We ran r2SCAN+rVV10 on Cs3C8 in R-3m and found that its mean atomic volume is 29.9 A^3/atom. When BaCoN in Cmcm is calculated with r2SCAN+rVV10, the mean atomic volume is 20.8 A^3/atom.